| compound | symmetry | system | theory | remark | result |
|---|---|---|---|---|---|
| isolated neutral Rh–Pt atom pair | - | spin treatment: unrestricted, state: lowest found | scalar-relativistic r2SCAN | - | expectation value of the S² operator with the atoms 0.9 Å apart 3.76; expectation value of the S² operator with the atoms 1 Å apart 3.76; expectation value of the S² operator with the atoms 1.1 Å apart 3.76; expectation value of the S² operator with the atoms 1.2 Å apart 3.76; expectation value of the S² operator with the atoms 1.3 Å apart 3.76; expectation value of the S² operator with the atoms 1.4 Å apart 3.76 |
| amorphous Ga2O3 | - | O atom (bonded to 3 Ga; 2.28 Å from the defect) at interstitial H (charge -1; as H on metal; nearest metals Ga at 1.6 Å, Ga at 2.4 Å, Ga at 2.6 Å, Ga at 2.9 Å and Ga at 2.9 Å) | r²SCAN | not checked against measurements; a learned potential made the glass; the structure isn't a minimum in HSE06; usually not the lowest form at this charge; without the cell's charged background, about 0.2 eV higher per unit of positive charge; with the core hole its sign may differ | O 1s binding energy shift without final-state effects, relative to the O average in the defect-free film -0.11 eV; defect-induced initial-state shift in the O 1s binding energy of the same atom -0.17 eV |
| 2H-MoS2 | P63/mmc | F on S's site next to interstitial H, 2H polytype, at the measured lattice, charge 0, Cs symmetry | GGA-PBEsol | - | bond length r(H–Mo) in the defect centre 1.661 angstrom; bond length r(F–H) in the defect centre 1.718 angstrom |
| Zn-Si co-doped wurtzite Al0.75Sc0.25N with 4.17% Zn and 4.17% Si on the cation sites | - | fully relaxed, single Al32Sc12Si2Zn2N48 SQS | DFT-LDA | not checked against measurements | lattice parameter a 3.199 angstrom; unit-cell edge c 4.950 angstrom |
| gas-phase reaction GaMe2(OtBu) → GaMe2(OH) + Me2C=CH2 | - | - | CCSD(T)//PBE0-D3(BJ) | not checked against measurements | one-step enthalpic barrier at 298 K 255.3 kJ/mol |
| germanium (100)-(2×1) surface with one OH group and one hydrogen atom per dimer and the groups lined up on one side of the row | - | band of the bend of OH bonded to Ge and Hf (the higher in wavenumber of 2 such; one mode per cell) at the reacting site after the step O-H* + HfCl4 → O-HfCl3* + HCl, 1.3 nm² surface cell | rev-vdW-DF2 | not checked against measurements; the product may have lower forms | out-of-plane IR intensity per cell 81 km/mol |
| the gas-phase dissociative electron attachment e⁻ + MoMeCl3 → MoMeCl2⁻ + Cl | - | - | CCSD(T)//ωB97X-D3(BJ) | not checked against measurements | thermodynamic energy threshold E_thr at 0 K 1.58 eV |
| CH3CN + O → CH2CN + OH reaction with all species adsorbed on W(110) | - | - | harmonic transition-state theory on optB88-vdW//rev-vdW-DF2 | the same calculation in rev-vdW-DF2 missed its lab check on barriers | log10 of the forward rate coefficient in s⁻¹ per surface site at 200 °C, for unit coverages of the reactants -6.6; log10 of the forward rate coefficient in s⁻¹ per surface site at 300 °C, for unit coverages of the reactants -3.2; log10 of the forward rate coefficient in s⁻¹ per surface site at 400 °C, for unit coverages of the reactants -0.9; common logarithm of the rate constant of the back reaction in s⁻¹ per site, at 300 °C and unit coverages 10.8 |
| Ag(111) surface carrying 6.9 adsorbed iodine atoms per nm², with no termination before adsorption | - | reaction 1/2 I2(g) → I(surface), 0.86 nm² supercell | r2SCAN+rVV10 | this method missed its lab check; a rebuilt layer, which a real surface needn't reach | cumulative average reaction energy up to this coverage, starting from zero -1.41 eV; mean reaction energy between 4.6 nm⁻² and this coverage -0.47 eV |
| Si0.5Ge0.5(100)-2×1 capped with one F per dimer atom | - | etch step F2(g) → F (on a further Ge) + F (on its neighbour Ge and a further Ge), with the surface's Ge-Ge parted (the first reaction of F2 near the Si-Ge back bond of (*Ge)(*Si)SiF2; once the site has reacted with 1 F2), Si centre initially coordinated by F at 1.59 and 1.59 Å, Si at 2.34 Å and Ge at 2.38 Å, 1.22 nm² supercell | RPBE//r2SCAN+rVV10 | not checked against measurements; one random arrangement of the alloy | reactant adsorption energy before reaction (negative means binding) 0.19 eV; product energy with respect to the separated reactants -3.85 eV |
| Si(001)-2×1 surface without adsorbates | - | band of the rock of SiH3 bonded to Si (2 modes per cell) at the reacting site after the step Si2H6(g) → Si2H5* + H* (at neighbouring atoms of two dimers in one row (bare Si and bare Ge)), 2.4 nm² surface cell | r2SCAN+rVV10 | not checked against measurements; this method's intensities are noisy on Si and Ge, and weak ones by twofold or more; the product may have lower forms | out-of-plane IR intensity per cell 10 km/mol |
| freestanding (001)-oriented HfO2 thin film 6 cation layers thick, cut from the ferroelectric orthorhombic Pca2_1 phase | - | polar along c, both faces bare and identified by their as-cleaved polarity | r2SCAN+rVV10 | not checked against measurements; the film left that phase as it relaxed, and what it became depends on the search | surface excess energy per unit area relative to the parent crystal, averaged over both sides 1.891 J m-2; energy above the bulk monoclinic (P21/c) polymorph 560.1 meV per cation; vacuum level of the positively polarized surface relative to the negatively polarized surface 0.00 eV |
| gas-phase dissociative ionization e⁻ + SnH3(NEt2) → SnH3⁺ + NEt2 + 2 e⁻ | - | - | r2SCAN-D4//ωB97X-D3(BJ) | not checked against measurements | thermodynamic energy threshold E_thr at 0 K 9.97 eV |
| clean Ru(0001) surface | - | band of the Ru-S stretch of S bonded to C and three Ru (the lower in wavenumber of 2 such; one mode per cell) at the reacting site after the step EtSH → SEt* + H* (EtSH dissociates at a bond to H), 1.0 nm² surface cell | r2SCAN+rVV10 | not checked against measurements; the product may have lower forms | out-of-plane IR intensity per cell 0.1 km/mol |
| gaseous FeH2(CO) | - | name: carbonyldihydridoiron | PBE0-D3(BJ)//ωB97X-D3(BJ) | not checked against measurements; a ground state's spin is unsure | vertical IP 8.85 eV; first adiabatic ionization energy (cation relaxes to a rearranged structure) 6.43 eV; electron affinity E(optimized neutral) − E(optimized anion) 1.81 eV |
| low-density a-InGaZnO4 (ρ = 5.24 g/cm³) | - | Ga atom (bonded to 4 O; 3.85 Å from the defect) at an O vacancy (charge 0; the missing O was bonded to 2 Ga and 1 Zn; nearest metals Ga at 1.6 Å, Ga at 1.7 Å, Zn at 2.6 Å, Ga at 3.3 Å and Zn at 3.5 Å) | LAK on r2SCAN geometries | such values missed their lab check; a learned potential made the glass | ⁷¹Ga quadrupolar coupling constant C_Q 13.9 MHz |